First-principles data

## bare Ta(110), adsorbed product of the step Et* → CH2=CH2* + H* (earlier: Et is adsorbed alone), coverage 0.81 per nm²
r2SCAN on r2SCAN+rVV10 geometries results
remark: the product may have lower forms
work function after adsorption: 4.46 eV

## alpha-quartz silicon(IV) oxide, (F_i + S_O) complex, charge 0, spin 1/2, about C1 symmetry, nucleus: F with 1 Si at 1.60 Å, part of the defect, 4.23 Å from the atom with the most spin
PBEsol on HSE06 geometries results
Voronoi atomic spin population ρ: 0.002 electrons